With LAK on r²SCAN geometries, we obtain for a Ga atom (bonded to 5 O; to 4 O without the defect; 3.18 Å from the defect) at an O vacancy (charge +2; the missing O was bonded to 3 Ga; nearest metals Ga at 2.4 Å, Ga at 2.8 Å, Ga at 2.9 Å, Ga at 3.2 Å and Ga at 3.3 Å) in amorphous In-Ga-Zn oxide (In:Ga:Zn = 1:4:1) (remark: such values missed their lab check; a learned potential made the glass; includes a lasting rearrangement of the glass) a quadrupole coupling C_Q of ⁷¹Ga of 16.9 MHz.

Calculations on a Ga atom (bonded to 5 O; 3.17 Å from the defect) at an O vacancy holding one H (charge -1; as H on metal; the missing O was bonded to 1 In and 2 Ga; nearest metals Ga at 1.6 Å, In at 1.7 Å, Ga at 2.2 Å, Ga at 3.3 Å and In at 3.4 Å) in amorphous In-Ga oxide (In:Ga = 1:5) with r²SCAN (remark: such values missed their lab check; a learned potential made the glass; metals trap two of the electrons, and in HSE06 such forms are almost never as stable as charge +1; includes a lasting rearrangement of the glass) yield a quadrupole coupling C_Q of ⁷¹Ga of 9.8 MHz and a field-gradient asymmetry η of 0.80.